Computed values

Formula  System  Method  Remark  Result
C6H5C2H5 adlayer on Mo(321)  1.67 nm² cell, PhEt: ethylbenzene  optB88-vdW//rev-vdW-DF2  not checked against measurements; a forced packing, past saturation  average adsorption energy per adsorbate at a coverage of 3.0 nm⁻² (negative if bound) -1.51 eV
NO on Ru(10-11)  0.93 nm² surface supercell  rev-vdW-DF2  a forced packing, past saturation  average adsorption energy per adsorbate at a coverage of 16.2 nm⁻² (negative if bound) -2.11 eV
an adlayer of chd on Rh(211)  1.07 nm² cell, chd: 1,3-cyclohexadiene  r2SCAN+rVV10//rev-vdW-DF2  not checked against measurements; the slab's lower magnetic state isn't used  average adsorption energy per adsorbate at a coverage of 0.9 nm⁻² (negative if bound) -3.33 eV; average adsorption energy per adsorbate at a coverage of 1.9 nm⁻² (negative if bound) -3.30 eV; average adsorption energy per adsorbate at a coverage of 2.8 nm⁻² (negative if bound) -2.57 eV; average adsorption energy per adsorbate at a coverage of 3.7 nm⁻² (negative if bound) -1.93 eV